monoclinic ZrO₂, Os dopant on a Zr site, q = +3, S = 1/2, approximately C1 symmetry by HSE06 => net spin magnetization summed over all O sites 0.33 electrons, net spin magnetization summed over all Os sites 0.66 electrons, net spin magnetization summed over all Zr sites 0.01 electrons